Task: estimate the PBE+D3(BJ) result for wurtzite indium monophosphide in P63mc, hexagonal (ε_biax = +2% in the (0001) plane).
Answer: lowest optical phonon at the zone centre (negative if imaginary) 49.11 cm⁻¹

Q: What does r²SCAN+D4 give for rock-salt AgCl in Fm-3m (+3% uniaxial strain along [001], other dimensions held)?
A: The lowest optical phonon at the zone centre (negative if imaginary) is 84.62 cm⁻¹ and the mean electronic relative permittivity is 4.482.
When unstrained AgCl (Fm-3m) is measured, the electronic permittivity is 4 (square of refractive index).

Task: estimate the SevenNet-l3i5 (machine-learned potential) result for GePbCSn in P3m1.
Answer: lowest optical phonon at the zone centre (negative if imaginary) 35.43 cm⁻¹

Task: estimate the rigid-ion Morse (force field) result for BaCaO6Sn2 in P4/mmm, tetragonal.
Answer: lowest optical phonon at the zone centre (negative if imaginary) -42.32 cm⁻¹

Q: What does PET-OMat-S (machine-learned potential) give for MoO12W3 in P4, tetragonal (ε_biax = -2% in the (100) plane)?
A: The lowest optical phonon at the zone centre (negative if imaginary) is -147.0 cm⁻¹.

Q: What does SevenNet-0 (machine-learned potential) give for AgBa2InO4 in P4/mmm, tetragonal?
A: The lowest optical phonon at the zone centre (negative if imaginary) is 50.21 cm⁻¹.

Q: What does SevenNet-0+D3(BJ) (machine-learned potential) give for Bi4Sb2SeTe5 in P3m1, trigonal?
A: The lowest optical phonon at the zone centre (negative if imaginary) is 16.41 cm⁻¹.

Task: estimate the PET-OMat-S (machine-learned potential) result for As2HgK2Zn in P-6m2, hexagonal.
Answer: lowest optical phonon at the zone centre (negative if imaginary) 28.75 cm⁻¹

Task: estimate the PBE result for TiO2 (titanium(IV) oxide) in P3221, trigonal.
Answer: lowest optical phonon at the zone centre (negative if imaginary) 20.42 cm⁻¹, mean electronic relative permittivity 3.657, long-wavelength refractive index (mean over directions) 1.912 and birefringence (extraordinary less ordinary index) 0.036
Measurements on TiO2 (anatase, I41/amd) find a refractive index of 2.554 (at 589 nm). Measurements on TiO2 (phase not stated) find a size of the birefringence of 0.287 (single crystal). Measurements on TiO2 (rutile, P42/mnm) find an electronic permittivity of 7.33 (low temperature).

Q: What does PET-OMat-S (machine-learned potential) give for NiAs-type ferrous telluride?
A: The lowest optical phonon at the zone centre (negative if imaginary) is 85.83 cm⁻¹.

Task: estimate the LDA+U result for MgO2Zn in P4/mmm, tetragonal.
Answer: lowest optical phonon at the zone centre (negative if imaginary) 191.6 cm⁻¹

Q: What does SevenNet-0 (machine-learned potential) give for BaBiLi in P-62m, hexagonal (uniaxial [0001] strain of +2%)?
A: The lowest optical phonon at the zone centre (negative if imaginary) is 29.85 cm⁻¹.

Task: estimate the MACE-MPA-0 (machine-learned potential) result for merenskyite (palladium ditelluride) (uniaxial [1-100] strain of -2%).
Answer: lowest optical phonon at the zone centre (negative if imaginary) 64.00 cm⁻¹

Task: estimate the PET-OMat-S (machine-learned potential) result for C3Ge3HfNb5 in P3m1, trigonal.
Answer: lowest optical phonon at the zone centre (negative if imaginary) -66.14 cm⁻¹

Q: What does PBE give for a nanosheet of HfSe2 (hafnium(IV) selenide) (in-plane uniaxial ε = +0.8%, ⊥ shortest lattice translation)?
A: The lowest optical phonon at the zone centre (negative if imaginary) is 89.57 cm⁻¹.

Task: estimate the MACE-MPA-0 (machine-learned potential) result for CrGeO3 in R-3 (remark: doubtful: it relaxed to a cell whose proportions differ from the given one's by over 8%).
Answer: lowest optical phonon at the zone centre (negative if imaginary) -102.8 cm⁻¹

Task: estimate the PET-MAD-S 1.6 (machine-learned potential) result for NbTaTi2Si4 in Pmm2.
Answer: lowest optical phonon at the zone centre (negative if imaginary) 65.11 cm⁻¹

Q: What does MACE-MPA-0 (machine-learned potential) give for Mg2Pb3As3 in P4mm?
A: The lowest optical phonon at the zone centre (negative if imaginary) is 23.12 cm⁻¹.

Q: What does rigid-ion Morse (force field) give for O6Sc2SrZr in I-42m, tetragonal?
A: The lowest optical phonon at the zone centre (negative if imaginary) is -236.4 cm⁻¹.

Task: estimate the PBE result for AlNbO4 in P-4m2.
Answer: lowest optical phonon at the zone centre (negative if imaginary) 49.86 cm⁻¹, mean electronic relative permittivity 6.114, long-wavelength refractive index (mean over directions) 2.473 and birefringence (extraordinary less ordinary index) -0.374

Task: estimate the PET-OMAD-S (machine-learned potential) result for NbP2Ta in P-6m2, hexagonal.
Answer: lowest optical phonon at the zone centre (negative if imaginary) 141.2 cm⁻¹

Q: What does PET-OMAD-S (machine-learned potential) give for ZrTa in Cmmm?
A: The lowest optical phonon at the zone centre (negative if imaginary) is 62.12 cm⁻¹.

Q: What does EAM (force field) give for CuTi in P4/nmm, tetragonal (ε_biax = -1.5% in the (001) plane)?
A: The lowest optical phonon at the zone centre (negative if imaginary) is 168.0 cm⁻¹.

Q: What does SevenNet-0 (machine-learned potential) give for HfZr2SiO8 in C222?
A: The lowest optical phonon at the zone centre (negative if imaginary) is 86.09 cm⁻¹.